{"compound": "Ba2SrO3", "space_group": "Immm", "system": "-1.5% uniaxial strain along [010]", "method": "PBEsol", "static ε_r": 68}
{"compound": "MgS6V2", "space_group": "C2/m", "method": "PBEsol", "enthalpy of formation [eV/atom]": -0.7}